Computed values

Q: What does RPBE//r²SCAN+rVV10 give for the reaction Al(Me2amd)2* + F* → Al vacancy + AlF(Me2amd)2(g) (Me2amd = N,N'-dimethylacetamidinate) at a top Al atom (originally bonded to 2 O and 2 F) on amorphous-phase Al₂O₃, θ(F) = 7.2 nm⁻² (periodic surface cell, 1.11 nm² in area) (remark: not checked against measurements; crowded by its periodic images; one patch of a glass that a learned potential made; the surface is metastable, as it has a lower form)?
A: The etch product desorption energy is 0.32 eV.

Task: estimate the ωB97X-D3(BJ) result for the reactant complex of the gas-phase abstraction Rh(Me-amd)(CO)2 + OH → Rh(CH3NC(CH2)NCH3)(CO)2 + H2O (doublet; Me-amd: N,N'-dimethylacetamidinate).
Answer: length of the C–H bond that is cleaved in the reaction 1.10 Å, carbon-hydrogen bond order from Mayer analysis for the bond that the reaction breaks 0.93, d(O–H) for the bond formed by the reaction 2.97 Å and MBO of the O–H bond that forms in the reaction 0.00

Q: What does BEEF-vdW on rev-vdW-DF2 geometries give for an ordered monolayer of the thiol C2H6S (R-SH → RS* + ½ H2, R = ethyl) on bare Cu(100) (5.26 molecules per nm², 2 per cell) (remark: not checked against measurements; without the metal adatoms that real thiolates bind)?
A: The monolayer formation energy per molecule from the uncoated substrate and the vapor (negative values favorable) is -1.02 eV.

Task: estimate the DFT-PBEsol result for wurtzite AlN with La on 8.33% of the cation sites, with the dopants confined to every second basal plane (stress-free, Al44La4N48 cell, lowest unconstrained path found for polarization reversal in 48 formula units) (remark: not checked against measurements).
Answer: energy barrier to polarisation reversal, ΔEb 75.7 meV per formula unit

Task: estimate the r²SCAN-D4//ωB97X-D3(BJ) result for dissociative ionization of gaseous SiHClI into SiClI + H⁺ + 2 e⁻ by electron impact (remark: not checked against measurements).
Answer: 0 K thermochemical limit for the reaction 15.85 eV

Q: What does ωB97M-V//r²SCAN+rVV10 give for the reaction PH2(tBu) → C4H10P* + H* (by P-H scission, with the H going to the surface's O, opening one of the surface's Si-O bonds; PH2(tBu) = (tert-butyl)phosphine) on dried a-SiO₂ substrate with strained Si exposed at the surface and free OH at 1.4 groups/nm² (1.45 nm² of surface per supercell) (remark: r2SCAN+rVV10 missed its lab check on barriers; one patch of a glass that a learned potential made; the slab has a lower form)?
A: The reaction barrier from the adsorbed state is 1.10 eV and the energy of the transition state with respect to the separated reactants is -0.10 eV.

Q: What does ωB97M-V//ωB97X-D3(BJ) give for the gas-phase dissociation MoO2Cl2(OMe2)⁺ (in loosely held pieces) → MoO2Cl2⁺ + Me2O (remark: not checked against measurements)?
A: The dissociation energy (T = 0 K) is 2.36 eV.

Q: What does DFT-HSE06 give for Pt₂Si (space group I4/mmm) (remark: not checked against measurements)?
A: The ρ₀λ product along a (constant mean free path approximation) is 17.9 ×10⁻¹⁶ Ω m², the c-axis ρ₀λ figure of merit in the constant-mean-free-path approximation is 6.16 ×10⁻¹⁶ Ω m² and the direction-averaged ρ₀λ product (constant mean free path approximation) is 11.0 ×10⁻¹⁶ Ω m².

Task: estimate the DFT-r2SCAN result for an O atom (bonded to 1 Ga and 2 Zn; to 1 Ga and 3 Zn without the defect; 2.23 Å from the defect) at interstitial H (charge +1; as a hydroxyl; nearest metals Ga at 2.4 Å, Zn at 2.5 Å, Zn at 2.6 Å, In at 2.9 Å and Zn at 2.9 Å) in amorphous InGaZnO₄ quenched at 270 K/ps (remark: not checked against measurements; a learned potential made the glass; includes a lasting rearrangement of the glass; without the cell's charged background, about 0.2 eV higher per unit of positive charge; with the core hole its sign may differ).
Answer: initial-state ΔBE(O 1s) vs. the O mean in the defect-free film -0.02 eV and initial-state chemical shift of the O 1s XPS binding energy from the same atom's defect-free value -0.49 eV

Q: What does r²SCAN ΔSCF on r²SCAN+rVV10 geometries give for a Cl atom (bonded to 2 Ti of the surface) of adsorbed atomic Cl on bare, unpassivated (001) surface of the C54 polymorph of TiSi₂ (adsorbed at an areal density of 0.64/nm²) (remark: not checked against measurements; the thin slab distorts; the surface is metastable, as it has a lower form; includes a rearrangement of the slab; a bond of the surface opens)?
A: The Cl 2p3/2 BE shift (after adding the work function of the surface without adsorbates, reference: Cl attached to H in HCl vapor) is -4.89 eV, the ΔBE_initial(Cl 2p3/2) vs. Cl bonded to H in HCl(g), with Φ of the adsorbate-free surface added is -0.86 eV and the final-state term of ΔBE(Cl 2p3/2) vs. Cl bonded to H in gas-phase HCl, after adding the work function Φ of the adsorbate-free surface is -4.03 eV.

Task: estimate the ωB97M-V//ωB97X-D3(BJ) result for the gas-phase ion-pair formation e⁻ + FeI(CO)4 → Fe(CO)4⁺ + I⁻ + e⁻ (remark: not checked against measurements; far from the other functionals; a ground state's spin is unsure).
Answer: 0 K thermochemical limit for the reaction 6.21 eV

Q: What does HSE06 on r²SCAN geometries give for InGaZnO₄:Al (R3m, 11.1% substitution on the Zn site, [Al] = 1.4×10²¹ cm⁻³) (Ga/Zn layer-ordered crystal, periodic neutral dopants, pristine r2SCAN cell, no SOC) (remark: this method missed its lab check)?
A: The absorption-edge blueshift of the pristine host in the rigid-band approximation (RBA) at equivalent electron doping is 1.341 eV, the optical effective mass of the undoped host in the rigid-band approximation at the same electron concentration is 0.455 m_e and the unscreened Drude plasma frequency of the pure host with equivalent rigid-band electron doping is 2.03 eV.